GaNiO3 (R-3) / HSE03 / largest atomic spin magnetic moment 0.930 μ_B
Al3Mn4Ta (P4/mmm), (110) slab, 8.5 Å thick layer / r²SCAN+rVV10 / work function 4.70 eV
SnNbSe4 (C2/m) / r2SCAN / D(E) averaged from about 0.2 eV below to about 0.2 eV above EF 0.411 states/eV per atom
In7NP6 (Cm), Si substituting for In (site 3 of 7), 1 in 21 / r2SCAN / unit-cell edge length a 7.062 Å / b lattice parameter 4.077 Å / c-axis lattice parameter 23.46 Å / mean distance between the dopant and its 4 nearest neighbours 2.291 Å / relative change in volume per atom -1.043 %
In2Li2STe3 (C2), neutral S on the Te site (STe) (site 1 of 2), 32-atom host supercell / HSE06 / avg. 1NN radial relaxation around the defect (+ outward, − inward) -0.246 Å / maximum atomic displacement in the host lattice 0.349 Å
MgZnMo2O8 (P2) / r2SCAN / unit-cell edge length a 4.685 Å / b lattice parameter 5.715 Å / c-axis lattice parameter 4.886 Å
Cd2Hg (I4/mmm), (001) slab, 8.7 Å thick layer / CHGNet 0.3.0 (machine-learned potential) / surface energy 0.16 J/m^2
Ca4Ag16Bi3Sb (P-43m) / PET-MAD-S 1.6 (machine-learned potential) / average volume per atom 21.2 Å3/atom
PtRh9Ir2 (P4/mmm) / HSE03 / D(E) averaged from about 0.4 eV below to about 0.4 eV above EF 1.006 states/eV per atom
Nb3Ta5C2N2 (P3m1), neutral vacant Nb site (VNb) (site 2 of 3), 48-atom host supercell / r²SCAN+SOC / D(E) averaged from about 0.4 eV below to about 0.4 eV above EF 0.381 states/eV per atom
NiVGe (P2_1/m), (001) slab, 13.4 Å thick layer / PBEsol / work function 4.52 eV
β-Mn-type Al2Mo3C, Mn-on-Mo substitution (MnMo), substitution level 1/12 / PBEsol / D(E) averaged from about 0.4 eV below to about 0.4 eV above EF 0.631 states/eV per atom / spin polarization ratio near the Fermi energy 1.55 % / net spin magnetic moment per cell 2.588 μ_B / largest atomic spin magnetic moment 2.114 μ_B
Ni7Pd3 (P-6m2), Ag-on-Ni substitution (AgNi) (site 2 of 4), with 4.76% silver / PBEsol / D(E) averaged from about 0.4 eV below to about 0.4 eV above EF 1.615 states/eV per atom / spin polarization ratio near the Fermi energy -58.13 % / net spin magnetic moment per cell 15.12 μ_B / largest atomic spin magnetic moment 0.799 μ_B
Cu6NiCo (P3m1) / SevenNet-l3i5 (machine-learned potential) / polycrystalline shear modulus in the Voigt-Reuss-Hill approximation 51.92 GPa / VRH Young's modulus 141.1 GPa / C11 242.7 GPa / C12 145.2 GPa / C13 112.4 GPa / C33 279.9 GPa
ordered Sn0.5Si0.125Ge0.375 (Pmm2), neutral vacant Ge site (VGe) (next to 2 Ge and 2 Sn), vs. pure elements, 32 atoms/cell / rev-vdW-DF2 (remark: doubtful: it includes the strain energy of another functional's geometry) / E_form 0.32 eV
PtSi, (101)-oriented film, thickness ≈ 8 Å, Ni substituted for the outermost Pt / HSE06 / IP 4.75 eV